* SrH2 (Fm-3m): HSEsol enthalpy of formation -0.6 eV atom⁻¹; vs experiment: SrH2 (orthorhombic, Pnma): formation enthalpy -180 kJ/mol
* C3 Nb2 Pb2 Zr2 (P-3m1, no. 164): r2SCAN mean atomic volume 17 Å3/atom
* As3 Be4 Na1 (R-3m, no. 166): PBE total magnetic moment per atom 0.0 μB/atom
* Ni(OH)2 (P-3m1): r2SCAN+U+rVV10 current spin polarization P (maximized over direction) 0.0 %, maximum altermagnetic spin splitting 0.00 eV, average altermagnetic spin splitting 0.000 eV
* Fe1 O6 Ra2 Ru1 (P63mc, no. 186): r2SCAN+U enthalpy of formation -2.2 eV atom⁻¹
* anti-K2NiF4-type Ba4As2O: r2SCAN+rVV10 B_0 44 GPa
* Ga4 I3 La8 Ni4 (P-6m2, no. 187): the learned potential PET-OMATPES, at its own relaxed structure and not DFT's equilibrium volume predicted by a machine-learned interatomic potential 29.52 Å3/atom, E_f (MLIP energies, MLIP-relaxed geometries) -0.834 eV atom⁻¹, MLIP energy above competing phases (MLIP-relaxed structures) 23 meV atom⁻¹
* B2 Co1 W2 (Immm, no. 71): PBE volumetric mass density 14.40 g/cc, E_hull (compound itself excluded from the hull) -18 meV atom⁻¹, cohesion energy 7.33 eV atom⁻¹, Fermi-level density of states 0.49 per eV per atom
* B1 H4 Li1 S4 (Pc, no. 7): r2SCAN enthalpy of formation -0.5 eV atom⁻¹
* K2NiF4-type Sr2MnO4: r2SCAN+rVV10 volumetric mass density 5.53 g/cc, E_hull (compound itself excluded from the hull) -29 meV atom⁻¹, cohesion energy 5.53 eV atom⁻¹
* Hg1 K1 Sc1 Te3 (R3m, no. 160): r2SCAN+rVV10 volumetric mass density 5.59 g/cc, E_hull (compound itself excluded from the hull) 36 meV atom⁻¹, cohesion energy 3.24 eV atom⁻¹
* Ca2 O8 Zr3 (Pm, no. 6): r2SCAN mean atomic volume 13 Å3/atom